Compound	Symmetry	System	Theory	Remark	Result
α-cristobalite SiO2(101) with a single-silanol density of 4.9 nm⁻²	-	reaction B-O-H* + Sn(NMe2)4 → B-O-Sn(NMe2)3* + HNMe2 (next cycle's ligand exchange; following O-H* + BCl3 → O-BCl2* + HCl and then O-BCl2* + H2O → O-BCl(OH)* + HCl and then O-BCl(OH)* + H2O → O-B(OH)2* + HCl; the grafted B is bonded to one O of the surface), simulation box cross-sectional area: 1.63 nm2	r2SCAN+rVV10	not checked against measurements	E_ads before reaction (negative = bound) -1.56 eV; reaction energy from separated reactants to separated products -0.69 eV; ΔE from infinitely separated reactants to infinitely separated products for the best of the sites tested -1.13 eV; energy of reaction with all products still adsorbed, relative to the isolated reactants -2.28 eV; gaseous product desorption energy 1.59 eV
gas-phase reaction Ru(C2H5)Cp(CO)2 + Si(OH)(OSiH3)3 → Ru(OSi(OSiH3)3)Cp(CO)2 + C2H6	-	second reactant: a molecular model of a lone silanol; surface modeled: silica	ωB97M-V//ωB97X-D3(BJ)	not checked against measurements	ΔHr(T = 298 K) -32.1 kJ/mol; reaction Gibbs free energy (T = 100 °C, p = 1 bar) -9.3 kJ/mol; reaction Gibbs free energy (T = 200 °C, p = 1 bar) -2.5 kJ/mol; reaction Gibbs free energy (T = 300 °C, p = 1 bar) 4.4 kJ/mol; reaction Gibbs free energy (T = 400 °C, p = 1 bar) 11.5 kJ/mol
AlAs (aluminum arsenide)	-	Cr incorporated on the Al sublattice, total magnetic moment 3 μB for q = 0 and 4 μB for q = -1	HSE06	such values missed their lab check	emission bandwidth at 0 K for electron capture by a center of charge 0 0.14 eV; luminescence band width at 0 K for capture of a hole by the defect with charge -1 0.15 eV
monoclinic zirconia	P2_1/c	Nb incorporated on the Zr sublattice neighboring Y incorporated on the Zr sublattice, charge +1, spin 1/2, about C1 symmetry, nucleus: O with 1 Nb at 1.89 Å, 1 Zr at 2.23 Å and 1 Y at 2.24 Å, 2.86 Å from the atom with the most spin	HSE06	-	site-projected net spin of p character (PAW sphere) 0.021 electrons
Ge:S (Fd-3m, [S] = 3.4×10²⁰ cm⁻³, 0.781% of Ge sites)	-	periodic dopants in charge state q = 0, undoped lattice parameters from r2SCAN, w/o SOC, CB edge taken as Ec(L)	TASK on r2SCAN geometries	not checked against measurements; the band edge that is followed isn't the host's outermost in this method; its carriers are neither clearly free nor bound	computed doping-induced change in the separation of the host-like conduction and valence band edges -0.034 eV
InF3(01-12) facet	-	ligand transfer F* + HCl → Cl* + HF, which hands Cl to a top In atom (originally bonded to 6 F), periodic surface cell, 1.17 nm² in area	HSE06-D3(BJ)//r2SCAN+rVV10	r2SCAN+rVV10 missed its lab check on barriers; a more strongly bound state lies off this path	largest cumulative energy rise from any state to a later one on the reaction and desorption pathway 0.61 eV
amorphous ternary oxide containing gallium and zinc in a mole ratio of 1 to 1	-	O atom (neighbours Zn at 1.98 Å (which has 4 O), Zn at 1.98 Å (4 O), Zn at 2.01 Å (4 O), Zn at 2.03 Å (4 O); 2.69 Å from the defect) at an O vacancy (charge +2; the missing O was bonded to 1 Ga and 2 Zn; nearest metals Zn at 1.9 Å, Ga at 2.4 Å, Zn at 2.4 Å, Ga at 2.7 Å and Zn at 2.8 Å), 1 eV broadening, energies calibrated against the measured ZnO peak	r2SCAN with half a core hole	not checked against measurements; a learned potential made the glass	O K-edge σ_abs at peak 1 of 3 1.27 Mb; cross section at the 2nd of 3 maxima in the O K-edge NEXAFS 0.80 Mb; O K-edge XANES peak cross-section (peak 3 of 3) 0.61 Mb
bixbyite indium oxide	-	Mo incorporated on the In sublattice neighboring an O self-interstitial, charge +1, C1 symmetry, local vibrational mode: the 3rd highest of 6, mostly of atoms other than the defect's O	RPBE at r2SCAN's lattice	its lab check passed, but had no case like this	harm. freq. 670 1/cm
F on O's site in amorphous In-Zn oxide (In:Zn = 1:1)	-	at an O site originally bonded to Zn at 1.93 Å, Zn at 1.95 Å, In at 2.05 Å, Zn at 2.18 Å	HSE06 (relaxed in HSE06)	a learned potential made the glass; not checked against measurements; one site in one model	Fermi level, counted upwards from the conduction band minimum, at which the ion takes two electrons and parts into a neutral O vacancy and a distant ion (charge +1) 0.45 eV
heavily Pb-doped 4H-SiC (P6_3mc) with 6.25% substitution on the Si sublattice (3.0×10²¹ cm⁻³)	-	periodic supercell, dopant charge state q = 0, h site next to 4 C, undoped r2SCAN cell parameters, site point group 3m, SOC not included	r²SCAN	not checked against measurements; another form is close in energy, and other methods may prefer it	number of free carriers per dopant atom in the host bands 0.00
reaction Rh(EtCp)(cod)* → Rh(cyclo[C(CHCH3)CHCHCHCH])(cod)* + H* on Rh(111) precovered with 5.7 CO per nm²	-	1.57 nm² cell, cod: 1,5-cyclooctadiene	harmonic transition-state theory on r2SCAN+rVV10//rev-vdW-DF2	the same calculation in rev-vdW-DF2 missed its lab check on clean surfaces' barriers; any barrier to entering the layer is left out; the slab's lower magnetic state isn't used; may be too fast, as any rise to the separated fragments isn't counted	log₁₀ of the reaction probability per gas-surface collision at 300 °C, without blocking by the layer 0.0
free-standing rock-salt (Fm-3m) MgO(100) slab with 7 cation layers	-	3×3 lateral cell (79 Å²), no adsorbates, 1 substitutional Sr at Mg sites, dopants in cation layer 1 from the surface	one-shot HSE06 on r2SCAN+rVV10 orbitals and geometries	not checked against measurements; the k-mesh can miss a band edge	depth of the valence band maximum below the vacuum level of the face near the dopants 5.21 eV; VBM depth below the far-side vacuum level 6.27 eV; E_vac − E_CBM at the surface near the dopants 0.90 eV; electron affinity of the far surface 1.95 eV; computed energy gap (counting any surface states) 4.32 eV
Si3N4/GaN system (polar GaN orientations)	-	Ga atom (bonded to 3 N at 1.87 to 1.88 Å and 1 H at 1.93 Å; bonded to the added H; 3.3 Å into the GaN from the interface at the N face (000-1) of GaN) at interstitial H (charge +1; 5.2 Å into the GaN from the interface at the N face (000-1) of GaN) in a stack	PBEsol ΔSCF on HSE06 geometries	atoms' shifts narrowly missed their lab check; one small model of the interface	Ga 2p chemical shift relative to the same atom in the absence of the defect 1.21 eV; initial-state Ga 2p binding energy shift relative to the same atom in the defect-free structure 1.34 eV; final-state relaxation contribution to the Ga 2p BE shift vs. the same atom with no defect -0.13 eV
amorphous mixed oxide of indium, gallium and zinc in the atomic proportions 3:1:2	-	O atom (bonded to 1 In, 2 Ga and 1 Zn; 2.83 Å from the defect) at interstitial H (charge +1; as a hydroxyl; nearest metals Zn at 2.5 Å, In at 2.5 Å, In at 2.8 Å, In at 2.9 Å and Ga at 2.9 Å)	r²SCAN	not checked against measurements; a learned potential made the glass; without the cell's charged background, about 0.2 eV higher per unit of positive charge; with the core hole its sign may differ	initial-state oxygen 1s core-electron binding energy minus its mean value in the film without defects -0.03 eV; initial-state O 1s core-level shift (CLS) from the same atom's binding energy in the pristine structure 0.09 eV
GaN (space group P6_3mc) doped with 6.1×10²⁰ cm⁻³ of F replacing 1.39% of the N atoms	-	periodic array of neutral dopants, at the undoped r2SCAN lattice, lowest competing form, site symmetry m	r²SCAN	not checked against measurements	energy relative to the preferred form with site symmetry m 0.01 eV; average F nearest-neighbor distance 2.237 Å; shortest F nearest-neighbor distance 1.890 Å; maximum nearest-neighbour distance of F 2.601 Å; distance of F from the ideal lattice position 1.01 Å
glassy Ga2O3	-	O atom (bonded to 3 Ga; 3.97 Å from the defect) at interstitial H (charge -1; as a hydroxyl; nearest metals Ga at 2.4 Å, Ga at 2.5 Å, Ga at 2.8 Å, Ga at 3.0 Å and Ga at 3.0 Å)	r²SCAN	not checked against measurements; a learned potential made the glass; metals trap two of the electrons; includes a lasting rearrangement of the glass; without the cell's charged background, about 0.2 eV higher per unit of positive charge; with the core hole its sign may differ	initial-state oxygen 1s core-electron binding energy minus its mean value in the film without defects 0.58 eV; initial-state O 1s core-level shift (CLS) from the same atom's binding energy in the pristine structure -0.01 eV